First-principles data

Formula & Space group & Case & Functional & Remark & Result \\
\hline
Ni$_5$PdPt$_2$ & R3m, No. 160 & Co substitutional on Ni (Co$_{\mathrm{Ni}}$) (site 4 of 5), Co doping level: 20% & TM & - & density of states within about 0.4 eV of the Fermi level 1.163 states/eV per atom; spin polarisation near the Fermi level -63.02 %; net spin moment of the cell 5.399 μB; largest spin moment on one atom 1.890 μB \\
(1 1 0) Cd$_2$Ba surface & Imma, No. 74 & 11.0 Å slab & r2SCAN & - & computed band gap 0.00 eV \\
(3 1 1) L12 Pt$_3$Cr surface & Pm$\bar{3}$m, No. 221 & 3.5 Å slab & vdW-DF-cx & - & net moment 0.80 μB per atom \\
Pt$_3$Zr$_2$Si$_4$ & P2$_1$/c, No. 14 & - & HISS & - & density of states within about 0.4 eV of the Fermi level 0.257 states/eV per atom \\
Ga$_2$Ni$_4$YLa & P$\bar{6}$m2, No. 187 & Zn substitutional on Ni (Zn$_{\mathrm{Ni}}$) (next to 3 Ga, 1 La, 3 Ni and 3 Y), 1 out of 16 & PBEsol & - & density of states within about 0.4 eV of the Fermi level 0.635 states/eV per atom \\
ordered Sn$_{0.5}$Ge$_{0.5}$ & R3m, No. 160 & neutral Sn vacancy (V$_{\mathrm{Sn}}$) (site 5 of 7), 42-site supercell, μ_Ge at the Ge-rich limit & r2SCAN & - & defect formation energy 1.29 eV \\
InGa3AsSb3 & R3m & (11-20) surface, 4.3 Å film & PBEsol & - & ionization potential 4.95 eV \\
(1 1 0) AlCoIrMn surface & F$\bar{4}$3m, No. 216 & 8.3 Å slab & PBEsol+DMFT & - & largest lasting moment of a d shell in the paramagnet 3.719 μB; largest instantaneous moment of a d shell 3.857 μB \\
BiInAuPd$_5$ & Immm, No. 71 & - & MGGAC & - & computed band gap 0.00 eV \\
(0 1 0) LuSeO$_3$F surface & P2$_1$/m, No. 11 & 10.3 Å slab & PBEsol & - & ionization potential 6.78 eV \\
Al$_9$Co$_2$Y$_3$ & C2/m, No. 12 & neutral Co on the Y site (Co$_{\mathrm{Y}}$) (17-fold site), 28-atom supercell, referenced to the pure elements & LDA & doubtful: it includes the strain energy of another functional's geometry & defect formation energy 2.79 eV \\
(0 0 1) SnPd$_8$Pt$_2$ surface & C2/m, No. 12 & 17.8 Å slab & r²SCAN+rVV10 & - & density of states within about 0.2 eV of the Fermi level 1.252 states/eV per atom \\
ordered In$_{0.75}$Ga$_{0.25}$Se & R3m, No. 160 & neutral Ga vacancy (V$_{\mathrm{Ga}}$), simulation box of 32 atoms & HISS & doubtful & net spin moment of the cell 0.500 μB; largest spin moment on one atom 0.065 μB \\
(1 0 1) CuAu$_2$Sc$_3$ surface & P4/mmm, No. 123 & 12.6 Å slab & HSE12s & doubtful: it includes the strain energy of another functional's geometry & surface energy 1.56 J/m² \\
NiPt$_9$Si$_5$ & I$\bar{4}$m2, No. 119 & neutral H at an interstitial site (H$_{\mathrm{i}}$), simulation box of 30 atoms & vdW-DF2 & - & density of states within about 0.4 eV of the Fermi level 0.319 states/eV per atom \\
HgCd$_2$O$_3$ & R$\bar{3}$m, No. 166 & - & MACE-MPA-0 (machine-learned potential) & - & bulk modulus 92 GPa \\